Calculated properties

With r2SCAN on r2SCAN+rVV10 geometries, we obtain for intact adsorbed CF3COOH on α-cristobalite SiO2(101) slab with single (Q3) silanols at a coverage of 4.9 nm⁻² (areal coverage of 0.61 per square nanometer) a vacuum-level shift upon adsorption (vs. the adsorbate-free surface) of 0.01 eV.